* amorphous phase of In-Ga-Zn-O with 3:1:2 cation stoichiometry, In atom (bonded to 6 O; 3.16 Å from the defect) at interstitial H (charge -1; as H on metal; nearest metals In at 1.8 Å, In at 2.1 Å, Zn at 2.6 Å, Ga at 3.1 Å and In at 3.2 Å): r²SCAN (remark: not checked against measurements; a learned potential made the glass; usually not the lowest form at this charge; without the cell's charged background, about 0.2 eV higher per unit of positive charge; with the core hole its sign may differ) initial-state In 1s binding-energy shift (relative to its element's mean in the defect-free film) 0.12 eV, initial-state In 1s binding-energy shift (relative to the same atom without the defect) 0.05 eV
* amorphous TiO2 with 4.1 OH/nm², bis(ethylcyclopentadienyl)ruthenium adsorbed on a full inhibitor layer of acetylacetone (enol) (bound by Hacac + OH* → C5H7O2* + H2O; 2.0 per nm²), less one molecule per cell,, 1.46 nm² supercell: ωB97M-V//r2SCAN+rVV10 (remark: not checked against measurements; one patch of a glass that a learned potential made) molecular adsorption energy (negative if bound) -1.09 eV